We ran r2SCAN+SOC on the TaW(110) surface (No. 227) (4.5 Å film) and found that its average DOS within approximately ±0.2 eV of the Fermi level is 1.023 states/eV per atom.